formula; system; functional; remark; transition level above valence band of Si (0/-1) [eV]
SiO2 on Si(110) (model 2); Si dangling bond (backed by three Si, a centre of the Pb family) near the interface, 2.2 Å into the Si from interface 2; r2SCAN; "one site in one model; the same calculation in HSE06 failed its lab check"; 0.58